First-principles data

crystal  symmetry  system  functional  remark  result  lab value
InBF4  No. 62  -  r2SCAN  -  rms displacement along one axis at 0 K (In) 0.060 Å; rms displacement along one axis at 0 K (B) 0.071 Å; rms displacement along one axis at 0 K (F) 0.092 Å  -
Fe6Ge2B  P-62m  -  PBEsol  -  resistivity at 300 K (a) 27 μΩ cm; resistivity at 300 K (c) 18 μΩ cm  -
Hg2SnSe4 (mercury tin selenide)  No. 82  -  HSE06 + SOC  -  undoped carriers of each sign (600 K) 1.5e+15 per cm³; undoped carriers of each sign (900 K) 6.7e+16 per cm³  -
NaGdGeO4  Pnma  -  r2SCAN  -  highest phonon frequency 844 cm-1; highest longitudinal phonon frequency at gamma 844 cm-1; mean phonon frequency 337 cm-1; Debye temperature of the mean phonon frequency 646 K; widest phonon gap 111 cm-1; zero point energy 62.6 meV/atom  -
SrAlSiN3  No. 4  T = 600 K  r2SCAN  -  lattice thermal conductivity (a) 9.0 W/(m K); lattice thermal conductivity (b) 8.8 W/(m K); lattice thermal conductivity (c) 8.5 W/(m K)  -
CrB-type YSi  Cmcm  at 600 K  r2SCAN  metallic, and in good metals electrons carry most of the heat; by r2SCAN, their part is 31 W/(m K) at 300 K; the lattice part leaves out scattering by electrons, so may be too high  lattice thermal conductivity 9.2 W/(m K); isotopically pure lattice thermal conductivity 9.2 W/(m K); lattice thermal conductivity in 100 nm grains 5.8 W/(m K); lattice thermal diffusivity 4.9 mm²/s; isochoric heat capacity 1.86 MJ/(m³ K); heat capacity weighted anharmonic linewidth percent of frequency 1.5  -
MgZnO2  P3m1  holes  HSE06 + SOC  -  Seebeck coefficient at 300 K (doping 1e+18 per cm³) 682 μV/K; Seebeck coefficient at 300 K (doping 1e+19 per cm³) 484 μV/K; Seebeck coefficient at 300 K (doping 1e+20 per cm³) 290 μV/K; Seebeck coefficient at 300 K (doping 1e+21 per cm³) 113 μV/K  -
AgPSe3F6  No. 12  -  r2SCAN and r2SCAN+rVV10  -  static dielectric constant 7.3  -
BaAu2P4 (barium gold phosphide)  No. 70  -  r2SCAN  -  mean phonon frequency (Ba) 64 cm-1; mean phonon frequency (Au) 84 cm-1; mean phonon frequency (P) 296 cm-1  -
Ba3CoRu2O9 (barium cobalt ruthenium oxide)  No. 63  T = 300 K  r2SCAN+U  -  cubic forces at classical thermal displacements percent of harmonic 17; four phonon percent of heat carrying phonons scattering 8; tunnelling percent of conductivity 11  -
RbBa4Sb3O  No. 140  n-type conduction  r2SCAN + SOC  The undoped crystal's own electrons and holes change the coefficient by 10 μV/K or more up to 10¹⁸ per cm³ at 900 K, and the second set's often at heavier doping and lower temperature too. Those values hang on the gap, and on giving electrons and holes the same relaxation time. r2SCAN usually makes a gap too narrow. HSE06 gives these bands a gap of 1.51 eV  Seebeck coefficient at 900 K (doping 1e+18 per cm³) -635 μV/K; Seebeck coefficient at 900 K (doping 1e+19 per cm³) -557 μV/K; Seebeck coefficient at 900 K (doping 1e+20 per cm³) -359 μV/K; Seebeck coefficient at 900 K (doping 1e+21 per cm³) -152 μV/K  -
RbCeTe2  R-3m  -  r2SCAN+rVV10  -  isochoric specific heat at 298 K 0.204 J/(g K)  -
Ga2S3 (gallium sulfide)  No. 109  T = 300 K  r2SCAN+rVV10  -  median free path (heat carriers) 85 nm; median speed (heat carriers) 2.4 km/s; median lifetime (heat carriers) 35 ps  -
WO3 (tungsten oxide)  No. 62  -  r2SCAN  -  energy above hull 40 meV/atom; cohesive energy 6.40 eV/atom; density 7.38 g/cm³; formation energy with spin-orbit coupling -2.258 eV/atom  WO3 (P21/c): cohesive energy = 2439.8 kJ/mol (atomisation enthalpy at 298 K), density = 7.16 g/cm³ (crystalline, approximate); WO3 (monoclinic, P21/c): formation enthalpy = -842.7 kJ/mol (298 K)
Zn2SeS  P3m1  at 600 K  r2SCAN  -  lattice thermal conductivity (a) 7.6 W/(m K); lattice thermal conductivity (b) 7.6 W/(m K); lattice thermal conductivity (c) 7.7 W/(m K)  -
Rb2HfF6 (rubidium hafnium fluoride)  No. 164  -  HSE06  -  electronic permittivity 2.08; refractive index 1.44; birefringence 0.015; reflectance below the gap 0.033; electronic polarisability 9.75 Å³ per formula unit  -
CaPb3 intermetallic  No. 221  n-type conduction  r2SCAN + SOC  The undoped crystal's own electrons and holes change the coefficient by 10 μV/K or more up to 10²⁰ per cm³ at 300 K, up to 10²¹ at 600 K and up to 10²¹ at 900 K, and the second set's often at heavier doping and lower temperature too. Those values hang on the overlap, and on giving electrons and holes the same relaxation time. r2SCAN can close a real gap. HSE06 gives these bands no gap  Seebeck coefficient at 600 K (doping 1e+18 per cm³) -27 μV/K; Seebeck coefficient at 600 K (doping 1e+19 per cm³) -28 μV/K; Seebeck coefficient at 600 K (doping 1e+20 per cm³) -30 μV/K; Seebeck coefficient at 600 K (doping 1e+21 per cm³) -46 μV/K  -
Ba3Te4O11  No. 2  n-type conduction  r2SCAN + SOC  -  Seebeck coefficient at 300 K (doping 1e+18 per cm³) -626 μV/K; Seebeck coefficient at 300 K (doping 1e+19 per cm³) -428 μV/K; Seebeck coefficient at 300 K (doping 1e+20 per cm³) -232 μV/K; Seebeck coefficient at 300 K (doping 1e+21 per cm³) -46 μV/K  -
ordered Zr0.5Ti0.5S3  No. 6  -  r2SCAN and r2SCAN+rVV10  signs depend on the cell's orientation  Pockels coefficient (r42) -2.72 pm/V; Pockels coefficient (r33) 2.48 pm/V; Pockels coefficient (r51) -1.42 pm/V; Pockels coefficient (r13) -0.90 pm/V; Pockels coefficient (r23) -0.67 pm/V; Pockels coefficient (r62) -0.36 pm/V  -
Zn5Al2S8  I-4m2  electrons  HSE06 + SOC  -  Seebeck coefficient at 900 K (doping 1e+18 per cm³) -467 μV/K; Seebeck coefficient at 900 K (doping 1e+19 per cm³) -276 μV/K; Seebeck coefficient at 900 K (doping 1e+20 per cm³) -135 μV/K  -
Sc3SiSe2  No. 15  -  r2SCAN  -  superconducting temperature at other mu star (0.10) 0.00 K; superconducting temperature at other mu star (0.16) 0.00 K  -
KCuPO4  No. 64  -  r2SCAN  -  rms displacement along one axis at 298 K (K) 0.139 Å; rms displacement along one axis at 298 K (Cu) 0.099 Å; rms displacement along one axis at 298 K (P) 0.094 Å; rms displacement along one axis at 298 K (O) 0.121 Å  -
Hf4C3N  No. 221  -  PBEsol + SOC  -  superconducting temperature at other mu star (0.10) 0.40 K; superconducting temperature at other mu star (0.16) 0.00 K  -
NaMg4V3O12 (sodium magnesium vanadium oxide)  No. 122  -  r2SCAN  -  largest shear thickness coupling k2 0.3 %; largest clamped film e31f 0.13 C/m²; largest harvesting figure 0.22 GPa  -